formula; space group; system; theory; remark; magnetic moment per atom [Bohr magnetons per atom]; observed
cubic Fr2MoAgCl6; No. 225; -; optPBE-vdW; -; 0.30; -
hexagonal MoVSe4; No. 187; -; B3LYP; -; 0.17; -
trigonal CaMn2As2; No. 164; +3% biaxial strain in the (0001) plane; LDA; not the ground state; 1.75; -
cubic VRuIrGa; No. 216; at 4.5 GPa; v2-sregTM; -; 0.25; -
rhombohedral FrOsF6; No. 166; -; mBJ; -; 0.38; -
rhombohedral CaMnC2O6; No. 148; -; PBEsol+SOC; -; 0.50; -
MnFe2CuN; P4/mmm; -; PBEsol+SOC; -; 1.53; -
tetragonal Ba2MnZn2As2O2; No. 139; -; r²SCAN+rVV10; -; 0.54; -
rhombohedral NiMoF6; No. 148; -; r²SCAN; -; 0.00; -
cubic ScMnCuPt; No. 216; -; PBEsol; -; 1.04; -
monoclinic nickel tungsten oxide; No. 13; -; SCAN+rVV10; not the ground state; 0.33; -
cubic Co7Ga; No. 225; -; HSE12; doubtful: the cell isn't fully relaxed; 1.73; -
tetragonal FeIr2Rh; No. 119; at 2 GPa; PBEsol+SOC; -; 0.72; -
tetragonal LiNiBr4; No. 82; -; AM05+SOC; -; 0.00; -
AgCoIn2Bi2; F222; -; r²SCAN; -; 0.26; -
cubic TiRuAl2; No. 225; on the lattice of TiAgAl2; PBEsol; -; 0.11; -
MgMnPt2; Pmmm; at 4.5 GPa; LDA (VWN); -; 0.00; -
NiAl2S4; C2/m; -; HSE06; -; 0.00; -
monoclinic CdCuVO4; No. 8; -; LDA; -; 0.00; -
rhombohedral Mn5S2Te3; No. 160; -; HSE06; not the ground state; 2.50; -
tetragonal Sr2Cr3As2O2; No. 119; at 12 GPa; HSE06; -; 0.33; -
Na2FeO2; P-3m1; -; PBEsol; not the ground state; 0.93; -
cubic TiCo2Ge; No. 225; -; PBEsol+SOC; -; 0.50; saturation moment per atom = 0.485 μB (L2_1)
SrFe2O6; P-31m; on the lattice of SrRu2O6; LDA; -; 0.65; -
monoclinic Sc4TiVPt6; No. 12; -; rMS-RPBEl; -; 0.25; -
monoclinic MoTlOCl4; No. 5; -; PBEsol+SOC; -; 0.14; -
MnHfF6; R-3; -; HISS; -; 0.62; -
cubic CmPt2; No. 227; -; LDA; -; 2.29; -
monoclinic NiAg3; No. 12; -; LDA; -; 0.00; -
cubic MgScAgNi; No. 216; on the lattice of MgScPdNi; PBEsol; -; 0.00; -
cubic Ni2AuAg; No. 225; -; LDA (VWN); -; 0.09; -
MoFe2InN; P4/mmm; -; HSE06; doubtful; 0.88; -